{"formula": "cubic TaOs₂In", "sg": "Fm-3m", "xc": "PBEsol", "lowest zone-centre optic mode frequency (negative when imaginary) [cm⁻¹]": 132.4}
{"formula": "cubic V₃Zn", "sg": "Pm-3n", "case": "keeping the V₃Au lattice", "xc": "MACE-MPA-0 (machine-learned potential)", "lowest zone-centre optic mode frequency (negative when imaginary) [cm⁻¹]": -80.23}
{"formula": "hexagonal CsScS₂", "sg": "P6₃/mmc", "case": "uniaxially strained by -3% along [1-100]", "xc": "r2SCAN", "lowest zone-centre optic mode frequency (negative when imaginary) [cm⁻¹]": 48.23}
{"formula": "trigonal CsLiCdS₂", "sg": "P3m1", "xc": "PET-MAD-S 1.6 (machine-learned potential)", "lowest zone-centre optic mode frequency (negative when imaginary) [cm⁻¹]": 56.24, "mean phonon thermal conductivity κ_ph at a temperature of 300 K [W/(m·K)]": 1.944, "300 K lattice thermal conductivity (LTC) transverse to the c axis [W/(m·K)]": 1.978, "κ_L,c(300 K) [W/(m·K)]": 1.875, "isotropic average of the lattice thermal conductivity tensor at 300 K in the absence of isotopic disorder [W/(m·K)]": 1.950}
{"formula": "wurtz-kesterite CZSiS", "xc": "r2SCAN", "lowest zone-centre optic mode frequency (negative when imaginary) [cm⁻¹]": 69.85, "mean electronic dielectric constant ε_∞": 6.738, "polarization-averaged long-wavelength refractive index": 2.596}
{"formula": "hexagonal strontium monotelluride (SrTe)", "sg": "P6₃/mmc", "case": "pressure: 4.5 GPa", "xc": "r2SCAN", "lowest zone-centre optic mode frequency (negative when imaginary) [cm⁻¹]": 94.35}
{"formula": "orthorhombic MgY₂Co₂", "sg": "Immm", "case": "pressure: 1.5 GPa", "xc": "r2SCAN", "lowest zone-centre optic mode frequency (negative when imaginary) [cm⁻¹]": 123.6}
{"formula": "monoclinic InGaAl₂Sb₂As₂", "sg": "Cm", "case": "uniaxially strained by +2.4% along [010]", "xc": "PBEsol", "lowest zone-centre optic mode frequency (negative when imaginary) [cm⁻¹]": 37.13}
{"formula": "orthorhombic Ba₄Mg₂AgAuSn₄", "sg": "Imm2", "xc": "PBEsol", "remark": "doubtful: it relaxed to a cell whose proportions differ from the given one's by over 8%", "lowest zone-centre optic mode frequency (negative when imaginary) [cm⁻¹]": 30.61}
{"formula": "tetragonal SrZn₂GeP", "sg": "I4mm", "xc": "PBEsol", "lowest zone-centre optic mode frequency (negative when imaginary) [cm⁻¹]": 84.84}
{"formula": "Sc2N", "sg": "P63mc", "xc": "PBEsol", "lowest zone-centre optic mode frequency (negative when imaginary) [cm⁻¹]": 55.07, "ρ_ab (phonon-limited, 300 K) [μΩ·cm]": 28.91, "phonon-limited electrical resistivity ρ_c at 300 K [μΩ·cm]": 61.21, "electron-phonon interaction constant lambda": 0.291, "average distance an electron travels between collisions at 300 K [nm]": 4.582}
{"formula": "rhombohedral zirconium(IV) sulfide (ZrS₂)", "sg": "R-3m", "case": "pressure: 2 GPa", "xc": "PET-OMAD-S+D3(BJ) (machine-learned potential)", "lowest zone-centre optic mode frequency (negative when imaginary) [cm⁻¹]": 173.6}